Calculated properties

At the transition-state theory on optB88-vdW//r2SCAN+rVV10 (no better than guessing on published processes) level, the initial uptake of pentakis(dimethylamido)tantalum with no inhibitor on bare Cu(111) versus amorphous SiO2 with 4.1 OH per nm² (precursor at 10 Pa) (remark: r2SCAN+rVV10 missed its lab check on sticking probabilities; first steps on ideal surfaces, not a film's selectivity; one patch of a glass that a learned potential made; the slab has a lower form; this approach missed its lab check on selectivity; uptake on Cu(111) may be too high) shows a base-10 logarithm of the uptake rate on Cu(111) relative to SiO$_2$ at 150 °C of 0.0, a base-10 logarithm of the uptake rate on Cu(111) relative to SiO$_2$ at 250 °C of -0.1 and a base-10 logarithm of the uptake rate on Cu(111) relative to SiO$_2$ at 350 °C of -0.5.